Calculated properties

[rev-vdW-DF2] the reaction cyclo[C(CH2)CCHCHCH]* → cyclo[C(CH2)CCCHCH]* + H* on Al-terminated D023-ZrAl3(110) (remark: this method missed its lab check): forward barrier E_a,fwd, referenced to the adsorbed reactant = 1.20 eV
[LAK on r2SCAN geometries] amorphous Ga-Zn mixed oxide with a molar Ga-to-Zn ratio of 5:1, hydroxyl's O at interstitial H (charge +1) (remark: such values missed their lab check; a learned potential made the glass; some sites include a lasting rearrangement of the glass): absolute value of C_Q(¹⁷O), averaged over the 4 sites with 1 Ga + 1 Zn coordination = 6.37 MHz
[rev-vdW-DF2] RhCl(CO)2 adsorbed on Si-terminated MnP-type RhSi(011) (axes b < a < c) precovered with 7.6 CH3 per nm², surface cell area 1.58 nm² (remark: the surface itself rearranges; the layer rearranges into a higher form than its reference, and a lower one may exist; the search may have missed a lower arrangement of the layer): sum of net atomic Bader charges over the adsorbate = -1.14 e, adsorption-induced work function change = 0.70 eV, highest harmonic wavenumber of the adsorbate = 1835 cm-1
[BEEF-vdW on rescaled rev-vdW-DF2 geometries] Rh in place of one Al atom 4.1 Å below the Al/Co-terminated CoAl(110) surface (remark: the same calculation in rev-vdW-DF2 missed its lab check on pure metals): Rh_Al defect formation energy with chemical potentials from solid Rh and solid Al = 2.18 eV
[r²SCAN] amorphous In-Zn mixed oxide with a molar In-to-Zn ratio of 2:1, In atom (bonded to 6 O; 2.83 Å from the defect) at an O vacancy holding two H (charge +2; as one H on metal and a hydroxyl; the missing O was bonded to 4 In; nearest metals In at 2.1 Å, In at 2.3 Å, In at 2.3 Å, In at 2.7 Å and Zn at 3.7 Å) (remark: not checked against measurements; a learned potential made the glass; without the cell's charged background, about 0.2 eV higher per unit of positive charge; with the core hole its sign may differ): ΔE_B(In 1s, initial state) with respect to the pristine-film In average = -0.20 eV, ΔE_B(In 1s, initial state) with respect to the same site in the defect-free cell = 0.08 eV
[r2SCAN molecular dynamics] F-terminated Si(100)-(2×1) (one F per dimer atom), one impact of a neutral 50 eV Ar atom, incident at 0° to the surface normal, trajectory 1.28 Å from F (height 1.5 Å above the top) and 1.26 Å from a top-level Si, 0 K slab, depth zero at the host's highest atom and increasing inward (remark: one trajectory, not a mean): kinetic energy of the projectile at t = 330 fs = 3.12 eV
[HSE06] wurtzite AlN in P63mc, Ga on Al's site next to Li on Al's site, charge +1, spin 3/2, about Cs symmetry, nucleus: N with 3 Al at 1.87 Å and 1 Li at 2.01 Å, 3.28 Å from the atom with the most spin: principal component of A(¹⁴N) with the smallest absolute value = 1.88 MHz, intermediate-magnitude principal value of the ¹⁴N hyperfine tensor = 1.97 MHz, principal ¹⁴N hyperfine coupling constant of largest magnitude = 12.7 MHz, core spin-polarisation contribution to the ¹⁴N Fermi contact term = -4.33 MHz
[HISS] C in Fd-3m, Co on C's site, net spin 1 μB at charge 0 and 2 μB at charge -1: mass-weighted atomic displacement between the relaxed 0 and -1 charge states = 0.86 amu^½ Å, largest shift in atomic position between the relaxed 0 and -1 charge states = 0.09 Å
[rev-vdW-DF2] subsurface interstitial N under the Mo/Si-terminated tetragonal MoSi2(110) surface, adsorbate density 9.3 N nm⁻² (5/cell), lowest-energy position of the weakest-bound atom for depths from 2.15 to 4.3 Å, remaining adsorbates on the surface (remark: this method missed its lab check on pure metals; the layer reconstructs the surface, and other reconstructions may be lower; reference state: metastable, as a structure with another adatom moved lies lower): relative energy (on-surface nitrogen taken as zero) = 1.86 eV
[HSE06//r2SCAN+rVV10] α-cristobalite SiO2(101), reconstructed and bearing NH2, with 4.9 HCl nm⁻² adsorbed, removal of one surface atom as SiCl4(g), 1.63 nm² surface cell (remark: not checked against measurements; an upper bound; the surface is metastable, as it has a lower form): E_removal (easiest site found, any ligands from the surface) = 5.88 eV
[r2SCAN molecular dynamics] initially bare W(110), then modified (added H: 4.7 per nm²), recoil ejection of WH from the surface, kick along the outward normal to the group WH as a whole with ligands that it shared with its neighbours, which has 10 W-W, 1 W-H and 2 H-W bonds to the surface and whose W lies 1.11 Å below the highest atom, 0.85 nm² cell at 0 K, one trajectory after a recoil of 11.4 eV, the departing fragment being the kicked atoms with any ligands that hung on them, less any that have broken away: rise of the departing fragment at 16.19 fs = 0.55 Å, rise of the departing fragment at 31.59 fs = 1.02 Å, rise of the departing fragment at 48.84 fs = 1.50 Å, rise of the departing fragment at 70.84 fs = 2.04 Å, rise of the departing fragment at 95.04 fs = 2.52 Å, rise of the departing fragment at 125.43 fs = 3.01 Å
[harmonic transition-state theory on RPBE//rev-vdW-DF2] the reaction CH3N(CH3)CH2CHN(CH3)CH3* → CH3N(CH3)CH2CH* + N(CH3)2* on Ni/Si-terminated NiSi(010) (axes b < a < c): log₁₀ of the forward rate constant k_f (s⁻¹) at 200 °C = 7.1, log₁₀ of the forward rate constant k_f (s⁻¹) at 300 °C = 8.3, log₁₀ of the forward rate constant k_f (s⁻¹) at 400 °C = 9.1, log10(k_rev/s⁻¹) at 300 °C, per site at unit coverages = -2.1
[r2SCAN molecular dynamics] bare non-crystalline Al2O3, recoil ejection of O from the surface, outermost O atom with 2 O-Al bonds to the surface, recoil along the outward surface normal, 1.11 nm² cell, 0 K (remark: not checked against measurements; a learned potential made the glass): est. post-escape outward K.E. of O (recoil energy 11.21 eV) = 0.32 eV, est. post-escape outward K.E. of O (recoil energy 11.58 eV) = 1.01 eV, est. post-escape outward K.E. of O (recoil energy 12.33 eV) = 2.19 eV
[optB88-vdW on rev-vdW-DF2 geometries] clean rutile SnO2(110) slab, ordered monolayer of the sulfonic acid C4H10O3S (R-SO3H → RSO3* + H*, R = butyl, H* on a surface anion), molecules packed at 2.33 per nm², 1 to a cell (remark: not checked against measurements; sensitive to the slab's thickness): grafting energy per molecule from the vapour onto the ungrafted surface (favourable when negative) = -3.52 eV
[harmonic transition-state theory on rev-vdW-DF2] the reaction SiHCl3* → SiHCl2* + Cl* on Ni-terminated δ-Ni2Si(100) (axes b < a < c) precovered with 5.7 Cl per nm², 1.05 nm² cell (remark: this method missed its lab check on clean surfaces' barriers; the layer rearranges into a higher form than its reference, and a lower one may exist; the barrier may be too high, as the path starts above the reactants' lowest state): log10(k_rev/s⁻¹) at 300 °C, per site at unit coverages = 1.8
[r2SCAN molecular dynamics] bare Ru(10-10), recoil ejection of Ru from the surface, kick 50° from the outward normal at a random open azimuth to the Ru atom, which has 8 Ru-Ru bonds to the surface and is outermost, 0.92 nm² cell at 0 K, one trajectory after a recoil of 17.2 eV: spin moment inside the atomic spheres of the ruthenium at 132.71 fs = 3.09 Bohr magnetons, spin moment inside the atomic spheres of the ruthenium at 177.47 fs = 3.23 Bohr magnetons, spin moment inside the atomic spheres of the ruthenium at 234.12 fs = 3.26 Bohr magnetons
[harmonic transition-state theory on optB88-vdW//rev-vdW-DF2] the reaction Mo(PhEt)2* → Mo(PhEt)* + PhEt* on Mo(110) precovered with 9.1 O per nm², 1.75 nm² cell, PhEt: ethylbenzene (remark: the same calculation in rev-vdW-DF2 missed its lab check on clean surfaces' barriers; includes a transfer of charge that depends on the cell, and is probably overstated; the path may rise further; only an estimate, as no saddle converged; may be too fast, as any rise to the separated fragments isn't counted): log₁₀ of the forward rate constant k_f (s⁻¹) at 200 °C = 0.9, log₁₀ of the forward rate constant k_f (s⁻¹) at 300 °C = 2.9, log₁₀ of the forward rate constant k_f (s⁻¹) at 400 °C = 4.4
[RPBE on rescaled r2SCAN geometries] AuAl2 in Fm-3m, #225, V_Al–P complex, P coordinated by 4 Au and 6 Al, vacancy formation energy included, P from PH3 releasing H2, removed Al referenced to elemental Al (remark: not checked against measurements): heat of solution without zero-point correction = 1.52 eV, solution energy with zero-point vibrational energy (ZPVE) evaluated at the r2SCAN level = 1.33 eV
[r²SCAN] N on O's site with added H near the interface of amorphous HfO2 on amorphous In3GaZn2O8, 6.4 Å into the amorphous In3GaZn2O8 from interface 1 (remark: one site in one model; a metastable level in HSE06; the glass itself may hold the carrier; the passivant doesn't stay bonded at the defect; includes a wider rearrangement of the stack; its depth differs with its charge; the same calculation in HSE06 missed its lab check): (+6/+5) charge transition level above the VBM of amorphous In3GaZn2O8 = 0.21 eV, (+3/+2) charge transition level above the VBM of amorphous In3GaZn2O8 = 1.11 eV
[r2SCAN+rVV10] α-AlF3(01-12) at its fivefold-coordinated site, reaction Al* + 3 F* + 2 N2H4(g) → Al vacancy + AlF3(N2H4)2(g) at a top Al atom (originally bonded to 5 F), 1.92 nm² surface cell (remark: not checked against measurements): net reaction energy per atom removed = 2.66 eV
[G0W0@ωB97X-D3(BJ)//ωB97X-D3(BJ)] gaseous SnMeCl2, name: dichloro(methyl)tin (remark: not checked against measurements): ionisation energy of occupied level 7, counted from the highest, degenerate levels grouped = 13.0 eV, ionisation energy of occupied level 8, counted from the highest, degenerate levels grouped = 15.1 eV, ionisation energy of occupied level 9, counted from the highest, degenerate levels grouped = 15.8 eV, ionisation energy of occupied level 10, counted from the highest, degenerate levels grouped = 16.3 eV, ionisation energy of occupied level 11, counted from the highest, degenerate levels grouped = 23.1 eV, ionisation energy of occupied level 12, counted from the highest, degenerate levels grouped = 24.5 eV
[B2GP-PLYP-D3(BJ)//ωB97X-D3(BJ)] gas-phase dissociative electron attachment e⁻ + Cr(CO)4(CNMe) → Cr(CO)4 + CNMe⁻ (as loosely held pieces), CNMe: methyl isocyanide (remark: not checked against measurements): E_th (thermochemical, 0 K) = 2.29 eV
[rev-vdW-DF2] the reaction Al(CH3CH(CH2)CH3)(dmap)* → Al(dmap)* + CH3CH(CH2)CH3* on Al/Cu-terminated η2-CuAl(001) (axes b < c < a), dmap: 1-dimethylamino-2-propoxide (remark: this method puts whole depositions too far uphill): energy of reaction with all species adsorbed separately = -0.09 eV
[r2SCAN ΔSCF on r2SCAN+rVV10 geometries] bare monoclinic ZrO2(001), surface O atom (bonded to H and 2 Zr; 0.2 Å below the adsorbate-free surface's top heavy atom) beside reacted EtSH (split into C2H5S (on Zr) and H (on O)), coverage 0.93 per nm² (remark: its lab check passed, but had no case like this; the surface is metastable, as it has a lower form; other products may be lower): O 1s binding energy (referenced to the vacuum level of the adsorbate-free surface, calibrated to one measured line) = 536.94 eV, oxygen 1s core-electron binding energy shift (ΔCEBE) from the same level in the substrate = 1.26 eV, initial-state O 1s chemical shift referenced to the substrate signal = 0.38 eV, final-state component of the O 1s CLS (referenced to the substrate line) = 0.88 eV
[r²SCAN] wurtzite CdSe (P6₃mc) in which I replaces 6.25% of the Se atoms, a dopant density of 1.1×10²¹ cm⁻³, neutral dopant repeated periodically, cell clamped at the dopant-free r2SCAN+rVV10 lattice, SO coupling ignored (remark: the same calculation in HSE06 missed its lab check): calculated shift in band-gap energy when the undoped host is given as many electrons, balanced by a uniform positive background charge = -0.033 eV, optical band gap widening (undoped host, same electron concentration, jellium background) = 1.533 eV, electron optical effective mass (undoped host, same electron concentration, jellium background) = 0.469 m_e, unscreened Drude plasma energy with the dopants replaced by jellium at the same free-electron density = 1.80 eV
[LC-ωPBE-D3(BJ)/SMD//B3LYP-D4] neutral aqueous hydrolysis of Si(OH)3–Ge(SiH3)3 (a cluster mimicking SiGe) at the Si–Ge bond, 3 additional explicit water molecules, pure water, associative mechanism (remark: this method missed its lab check; in ωB97M-V/SMD it lies below a neighboring minimum, so is no barrier from that side): Gibbs free energy of the first transition state (Si-O bond formation) relative to the separated reactants at 25 °C = 59.4 kJ/mol, G_rel of the 3rd TS (H transfer, T = 25 °C, zero at separated reactants) = 42.9 kJ/mol
[PBEsol on HSE06 geometries] alpha-quartz GeO2 in P3121, Hf on Ge's site next to a vacancy of O, charge +1, spin 1/2, about C1 symmetry, nucleus: Ge with 4 O at 1.73 to 1.75 Å, 3.19 Å from the atom with the most spin (remark: this charge is never the stable one; the isotropic part lacks core polarization): ⁷³Ge Fermi contact hyperfine interaction = -30.7 MHz, ⁷³Ge axial hyperfine parameter b (defined by A∥ = a + 2b) = -1.12 MHz
[DD-PBE0 on HSE06 geometries] ordered Hf0.5Zr0.5O2 in Pc, #7, W-for-Hf substitution (W_Hf), polar orthorhombic phase, Hf and Zr in alternate (001) planes, charge -1, spin 3/2, about C1 symmetry, nucleus: W with 6 O at 2.06 to 2.21 Å, part of the defect and with the most spin (remark: transition-metal guests' couplings missed their lab check; the orbital term is left out, and may be large; the isotropic part lacks core polarization): b(¹⁸³W) (hyperfine tensor with A∥ = a + 2b) = -2.77 MHz
[r²SCAN] amorphous In-Zn mixed oxide with a molar In-to-Zn ratio of 1:2, In atom (bonded to 5 O; to 6 O without the defect; 2.36 Å from the defect) at an O vacancy (charge +2; the missing O was bonded to 2 In and 2 Zn; nearest metals In at 2.4 Å, In at 2.4 Å, Zn at 2.5 Å, Zn at 2.5 Å and Zn at 2.8 Å) (remark: not checked against measurements; a learned potential made the glass; includes a lasting rearrangement of the glass; without the cell's charged background, about 0.2 eV higher per unit of positive charge; with the core hole its sign may differ): ΔE_B(In 1s, initial state) with respect to the pristine-film In average = 0.16 eV, ΔE_B(In 1s, initial state) with respect to the same site in the defect-free cell = 0.34 eV
[r²SCAN] Si on Ga's site with added H near the interface of SiO2 on the polar faces of GaN, 3.3 Å into the GaN from interface 1, the Ga face, (0001), of GaN against SiO2 (remark: one site in one model; its depth differs with its charge; not checked against measurements): E_b(H) at constant q = +1 (vs. free H atom, E_b > 0 means bound) = 1.13 eV
[r2SCAN with half a core hole] non-crystalline In–Ga–Zn oxide with [In]:[Ga]:[Zn] = 3:2:1, O atom (neighbours Ga at 2.08 Å (which has 4 O), In at 2.09 Å (5 O), In at 2.14 Å (5 O), In at 2.50 Å (6 O); 2.47 Å from the defect) at an O vacancy (charge +2; the missing O was bonded to 1 In, 1 Ga and 1 Zn; nearest metals Ga at 2.2 Å, In at 2.5 Å, Zn at 2.6 Å, In at 3.1 Å and Ga at 3.5 Å), smeared by 1 eV, energy axis anchored to the peak position measured for ZnO (remark: such values missed their lab check; a learned potential made the glass): oxygen K-edge photoabsorption onset (defined by σ reaching 0.25 Mb) = 531.40 eV, centroid energy of the O K-edge absorption spectrum between 528 and 548 eV = 538.44 eV, O K-edge XANES peak energy (peak 1 of 3) = 533.0 eV, O K-edge absorption peak energy (2nd of 3 peaks) = 536.1 eV, photon energy at the 3rd of 3 O K-edge absorption maxima = 538.9 eV
[rev-vdW-DF2] an antiparallel bilayer of boron phosphide sliding from Ab Ba to Ab Cb stacking, sites lettered from the bottom, anions in capitals (remark: not checked against measurements; this method probably binds layers somewhat too strongly): interlayer binding energy (in Ab Cb stacking) = 20.29 meV/Å²